First-principles data

Si(100)-(2×1), with one H on each dimer atom, etch step (*Ge)(*Si)(*SiH)SiH + HCl(g) → (*Ge)(*Si)SiHCl + *SiH2 (HCl breaking the Si-Si dimer bond; Ge in place of one of the site's Si neighbours), 1.18 nm² cell; rev-vdW-DF2//r²SCAN+rVV10 (remark: not checked against measurements); adsorption energy before reaction (negative if bound): -0.14 eV; ΔE from the separated reactants to the product: -0.90 eV